Simulation summary

reaction MoO2(acac)2* → MoO(acac)2* + O* on Mo(110) precovered with 4.6 NH per nm², 1.75 nm² cell, acac: acetylacetonate by harmonic transition-state theory on optB88-vdW//rev-vdW-DF2 (remark: the same calculation in rev-vdW-DF2 missed its lab check on clean surfaces' barriers; the barrier may be too high, as the path starts above the reactants' lowest state; the layer rearranges into a higher form than its reference, and a lower one may exist; may be too fast, as any rise to the separated fragments isn't counted) => lg(k_fwd/s⁻¹) at 200 °C 7.6, lg(k_fwd/s⁻¹) at 300 °C 8.6, lg(k_fwd/s⁻¹) at 400 °C 9.3, log₁₀ of the reaction probability per gas-surface collision at 300 °C, without blocking by the layer 0.0
polar o-phase (Pca21) ZrO2 containing uncompensated O vacancies at a site concentration of 1.56%, (001) orientation, 0% equibiaxial strain, Zr32O63 simulation cell, homogeneous P reversal via Pbcm, O traversing the metal-ion planes by PBEsol (remark: the same calculation in r2SCAN+rVV10 missed its lab check; real films switch at far lower fields) => intrinsic switching field from the maximum slope of the energy path, forward 13.7 MV/cm, intrinsic coercive field from max. dE/dP along the path, backward switching 13.7 MV/cm